{"formula": "Al(C2H5)3 on Al-terminated Al3Ti(110) with a preadsorbed CH3 density of 7.1 × 10¹⁴ cm⁻²", "case": "1.4 nm² cell", "xc": "rev-vdW-DF2", "remark": "the layer has a lower arrangement that the search missed; the search may have missed a lower arrangement of the layer; the layer is metastable; a rough estimate, and no saddle; the path's top lies elsewhere", "energy to press the molecule through the layer, relative to the gas [eV]": 0.91}
{"formula": "Al(CH3)3 adsorbed on Al-terminated γ-TiAl(110) precovered with 3.7 CH3CH(CH3)O per nm²", "case": "1.37 nm² cell", "xc": "RPBE//rev-vdW-DF2", "remark": "the search may have missed a lower arrangement of the layer; a rough estimate, and no saddle", "energy to press the molecule through the layer, relative to the gas [eV]": 2.13}